Simulation summary

crystal	space group	functional	result
Sr4Pd3Bi8	P-4m2	r2SCAN+rVV10	Fermi-level DOS projected onto Sr 4d orbitals (per eV per Sr atom) 0.45; Fermi-level DOS projected onto Pd 4d orbitals (per eV per Pd atom) 0.35; Fermi-level DOS projected onto Bi 6s orbitals (per eV per Bi atom) 0.023; Fermi-level DOS projected onto Bi 6p orbitals (per eV per Bi atom) 0.68
CuIrLaSi2	I-4m2	r²SCAN	Fermi-level DOS projected onto La 5d orbitals (per eV per La atom) 0.62; Fermi-level DOS projected onto La 4f orbitals (per eV per La atom) 0.085; Fermi-level DOS projected onto Ir 5d orbitals (per eV per Ir atom) 0.59; Fermi-level DOS projected onto Cu 3d orbitals (per eV per Cu atom) 0.16; Fermi-level DOS projected onto Si 3p orbitals (per eV per Si atom) 0.31
AlLa6Sb2	P-62m	r2SCAN+rVV10	Fermi-level DOS projected onto La 5d orbitals (per eV per La atom) 0.60; Fermi-level DOS projected onto La 4f orbitals (per eV per La atom) 0.055; Fermi-level DOS projected onto Al 3p orbitals (per eV per Al atom) 0.16; Fermi-level DOS projected onto Sb 5s orbitals (per eV per Sb atom) 0.006; Fermi-level DOS projected onto Sb 5p orbitals (per eV per Sb atom) 0.065
Ga2PdZr	P4/mmm	r²SCAN	Fermi-level DOS projected onto Zr 4d orbitals (per eV per Zr atom) 0.88; Fermi-level DOS projected onto Pd 4d orbitals (per eV per Pd atom) 0.35; Fermi-level DOS projected onto Ga 4s orbitals (per eV per Ga atom) 0.039; Fermi-level DOS projected onto Ga 4p orbitals (per eV per Ga atom) 0.21
Sr6Ca2Mn5Fe3O24	P2	r2SCAN+U	Fermi-level DOS projected onto Sr 4d orbitals (per eV per Sr atom) 0.003; Fermi-level DOS projected onto Ca 3d orbitals (per eV per Ca atom) 0.003; Fermi-level DOS projected onto Mn 3d orbitals (per eV per Mn atom) 0.036; Fermi-level DOS projected onto Fe 3d orbitals (per eV per Fe atom) 0.14; Fermi-level DOS projected onto O 2p orbitals (per eV per O atom) 0.10
In7Ag2Sr3	R-3m	r²SCAN	Fermi-level DOS projected onto Sr 4d orbitals (per eV per Sr atom) 0.43; Fermi-level DOS projected onto Ag 4d orbitals (per eV per Ag atom) 0.040; Fermi-level DOS projected onto In 5s orbitals (per eV per In atom) 0.066; Fermi-level DOS projected onto In 5p orbitals (per eV per In atom) 0.36
Sn4IrNi2	R-3m	r²SCAN	Fermi-level DOS projected onto Ir 5d orbitals (per eV per Ir atom) 0.44; Fermi-level DOS projected onto Ni 3d orbitals (per eV per Ni atom) 0.41; Fermi-level DOS projected onto Sn 5s orbitals (per eV per Sn atom) 0.053; Fermi-level DOS projected onto Sn 5p orbitals (per eV per Sn atom) 0.24
Co2La2Ge2N	C2/m	r²SCAN	Fermi-level DOS projected onto La 5d orbitals (per eV per La atom) 0.38; Fermi-level DOS projected onto La 4f orbitals (per eV per La atom) 0.076; Fermi-level DOS projected onto Co 3d orbitals (per eV per Co atom) 0.53; Fermi-level DOS projected onto Ge 4s orbitals (per eV per Ge atom) 0.020; Fermi-level DOS projected onto Ge 4p orbitals (per eV per Ge atom) 0.30; Fermi-level DOS projected onto N 2p orbitals (per eV per N atom) 0.14
Rh4NbMg3	I4/mmm	r²SCAN	Fermi-level DOS projected onto Nb 4d orbitals (per eV per Nb atom) 0.54; Fermi-level DOS projected onto Rh 4d orbitals (per eV per Rh atom) 0.23
Sn2PdZr6	P-62m	r²SCAN	Fermi-level DOS projected onto Zr 4d orbitals (per eV per Zr atom) 0.93; Fermi-level DOS projected onto Pd 4d orbitals (per eV per Pd atom) 0.14; Fermi-level DOS projected onto Sn 5s orbitals (per eV per Sn atom) 0.010; Fermi-level DOS projected onto Sn 5p orbitals (per eV per Sn atom) 0.22
Zn3Pt4Sr2Ge	P-4m2	r²SCAN	Fermi-level DOS projected onto Sr 4d orbitals (per eV per Sr atom) 0.42; Fermi-level DOS projected onto Pt 5d orbitals (per eV per Pt atom) 0.24; Fermi-level DOS projected onto Zn 3d orbitals (per eV per Zn atom) 0.009; Fermi-level DOS projected onto Ge 4s orbitals (per eV per Ge atom) 0.042; Fermi-level DOS projected onto Ge 4p orbitals (per eV per Ge atom) 0.81
Sr2Pd12Cu5	R-3m	r²SCAN	Fermi-level DOS projected onto Sr 4d orbitals (per eV per Sr atom) 0.19; Fermi-level DOS projected onto Pd 4d orbitals (per eV per Pd atom) 0.75; Fermi-level DOS projected onto Cu 3d orbitals (per eV per Cu atom) 0.21
Ru4YP2	P42/mnm	r²SCAN	Fermi-level DOS projected onto Y 4d orbitals (per eV per Y atom) 0.26; Fermi-level DOS projected onto Ru 4d orbitals (per eV per Ru atom) 1.11; Fermi-level DOS projected onto P 3p orbitals (per eV per P atom) 0.14
Pd2Fe2La3Ge4	Immm	r²SCAN	Fermi-level DOS projected onto La 5d orbitals (per eV per La atom) 0.50; Fermi-level DOS projected onto La 4f orbitals (per eV per La atom) 0.053; Fermi-level DOS projected onto Fe 3d orbitals (per eV per Fe atom) 0.28; Fermi-level DOS projected onto Pd 4d orbitals (per eV per Pd atom) 0.13; Fermi-level DOS projected onto Ge 4s orbitals (per eV per Ge atom) 0.007; Fermi-level DOS projected onto Ge 4p orbitals (per eV per Ge atom) 0.26
WMoRu6	P-6m2	r²SCAN	Fermi-level DOS projected onto W 5d orbitals (per eV per W atom) 0.58; Fermi-level DOS projected onto Mo 4d orbitals (per eV per Mo atom) 0.66; Fermi-level DOS projected onto Ru 4d orbitals (per eV per Ru atom) 0.98
Hf2Mg3Sc2	Cmmm	r²SCAN	Fermi-level DOS projected onto Sc 3d orbitals (per eV per Sc atom) 1.10; Fermi-level DOS projected onto Hf 5d orbitals (per eV per Hf atom) 1.02
Ni9Sc2La	R-3m	r²SCAN	Fermi-level DOS projected onto La 5d orbitals (per eV per La atom) 0.47; Fermi-level DOS projected onto La 4f orbitals (per eV per La atom) 0.063; Fermi-level DOS projected onto Sc 3d orbitals (per eV per Sc atom) 0.47; Fermi-level DOS projected onto Ni 3d orbitals (per eV per Ni atom) 0.76
ZnPdMg	Imma	r²SCAN	Fermi-level DOS projected onto Pd 4d orbitals (per eV per Pd atom) 0.15; Fermi-level DOS projected onto Zn 3d orbitals (per eV per Zn atom) 0.008
Sn9Y2Sr	P4/mmm	r²SCAN	Fermi-level DOS projected onto Sr 4d orbitals (per eV per Sr atom) 0.26; Fermi-level DOS projected onto Y 4d orbitals (per eV per Y atom) 0.57; Fermi-level DOS projected onto Sn 5s orbitals (per eV per Sn atom) 0.088; Fermi-level DOS projected onto Sn 5p orbitals (per eV per Sn atom) 0.42
ordered Sn3AsTe0.5Se1.5	C2/m	r2SCAN+rVV10	Fermi-level DOS projected onto Sn 5s orbitals (per eV per Sn atom) 0.19; Fermi-level DOS projected onto Sn 5p orbitals (per eV per Sn atom) 0.19; Fermi-level DOS projected onto As 4s orbitals (per eV per As atom) 0.022; Fermi-level DOS projected onto As 4p orbitals (per eV per As atom) 0.44; Fermi-level DOS projected onto Te 5s orbitals (per eV per Te atom) 0.018; Fermi-level DOS projected onto Te 5p orbitals (per eV per Te atom) 0.30
AlMnRb2Se4	Fddd	r2SCAN+rVV10	Fermi-level DOS projected onto Mn 3d orbitals (per eV per Mn atom) 0.51; Fermi-level DOS projected onto Al 3p orbitals (per eV per Al atom) 0.010; Fermi-level DOS projected onto Se 4p orbitals (per eV per Se atom) 0.41
Ir4GdB4	P42/n	r²SCAN	Fermi-level DOS projected onto Gd 5d orbitals (per eV per Gd atom) 0.24; Fermi-level DOS projected onto Gd 4f orbitals (per eV per Gd atom) 0.028; Fermi-level DOS projected onto Ir 5d orbitals (per eV per Ir atom) 0.32; Fermi-level DOS projected onto B 2p orbitals (per eV per B atom) 0.083
Rh5BaAs3	Cmcm	r²SCAN	Fermi-level DOS projected onto Ba 5d orbitals (per eV per Ba atom) 0.18; Fermi-level DOS projected onto Rh 4d orbitals (per eV per Rh atom) 0.57; Fermi-level DOS projected onto As 4s orbitals (per eV per As atom) 0.020; Fermi-level DOS projected onto As 4p orbitals (per eV per As atom) 0.24
AuLiSb	F-43m	r²SCAN	Fermi-level DOS projected onto Au 5d orbitals (per eV per Au atom) 0.21; Fermi-level DOS projected onto Sb 5s orbitals (per eV per Sb atom) 0.025; Fermi-level DOS projected onto Sb 5p orbitals (per eV per Sb atom) 0.84
Sn2AgCaTe4	P2/m	r2SCAN+rVV10	Fermi-level DOS projected onto Ag 4d orbitals (per eV per Ag atom) 0.078; Fermi-level DOS projected onto Ca 3d orbitals (per eV per Ca atom) 0.092; Fermi-level DOS projected onto Sn 5s orbitals (per eV per Sn atom) 0.20; Fermi-level DOS projected onto Sn 5p orbitals (per eV per Sn atom) 0.043; Fermi-level DOS projected onto Te 5s orbitals (per eV per Te atom) 0.008; Fermi-level DOS projected onto Te 5p orbitals (per eV per Te atom) 0.29
Pt2Rh7Y3	R-3m	r²SCAN	Fermi-level DOS projected onto Y 4d orbitals (per eV per Y atom) 0.27; Fermi-level DOS projected onto Rh 4d orbitals (per eV per Rh atom) 0.79; Fermi-level DOS projected onto Pt 5d orbitals (per eV per Pt atom) 0.44
Sn3IrCa3	C2/m	r²SCAN	Fermi-level DOS projected onto Ca 3d orbitals (per eV per Ca atom) 0.31; Fermi-level DOS projected onto Ir 5d orbitals (per eV per Ir atom) 0.67; Fermi-level DOS projected onto Sn 5s orbitals (per eV per Sn atom) 0.027; Fermi-level DOS projected onto Sn 5p orbitals (per eV per Sn atom) 0.42
PtPdBa	Imma	r²SCAN	Fermi-level DOS projected onto Ba 5d orbitals (per eV per Ba atom) 0.17; Fermi-level DOS projected onto Pd 4d orbitals (per eV per Pd atom) 0.12; Fermi-level DOS projected onto Pt 5d orbitals (per eV per Pt atom) 0.20
ZnMnCr	Imm2	r²SCAN	Fermi-level DOS projected onto Cr 3d orbitals (per eV per Cr atom) 0.36; Fermi-level DOS projected onto Mn 3d orbitals (per eV per Mn atom) 0.21; Fermi-level DOS projected onto Zn 3d orbitals (per eV per Zn atom) 0.003
Sn4Co6B	P63/mmc	r²SCAN	Fermi-level DOS projected onto Co 3d orbitals (per eV per Co atom) 0.55; Fermi-level DOS projected onto Sn 5s orbitals (per eV per Sn atom) 0.017; Fermi-level DOS projected onto Sn 5p orbitals (per eV per Sn atom) 0.12; Fermi-level DOS projected onto B 2p orbitals (per eV per B atom) 0.055
MgZnGa4	P-1	r²SCAN	Fermi-level DOS projected onto Zn 3d orbitals (per eV per Zn atom) 0.012; Fermi-level DOS projected onto Ga 4s orbitals (per eV per Ga atom) 0.067; Fermi-level DOS projected onto Ga 4p orbitals (per eV per Ga atom) 0.24
SnPd5Sb	P4/mmm	r²SCAN	Fermi-level DOS projected onto Pd 4d orbitals (per eV per Pd atom) 0.27; Fermi-level DOS projected onto Sn 5s orbitals (per eV per Sn atom) 0.032; Fermi-level DOS projected onto Sn 5p orbitals (per eV per Sn atom) 0.56; Fermi-level DOS projected onto Sb 5s orbitals (per eV per Sb atom) 0.092; Fermi-level DOS projected onto Sb 5p orbitals (per eV per Sb atom) 0.34